Calculated properties

1. La2O13P4 (#20): HSE06 calculated least direct gap 7.39 eV
2. AgLa3S7Sn (#173): r2SCAN+rVV10 bulk modulus 64 GPa
3. CdCu2GeSe2Te2 (1 1 -1) surface (#5): r2SCAN (remark: may be polar) surface energy 0.42 J/m²
4. NO6Ta3 (#8), V_Ta^{0} center, at the Ta-rich extreme: r2SCAN defect formation energy 10.79 eV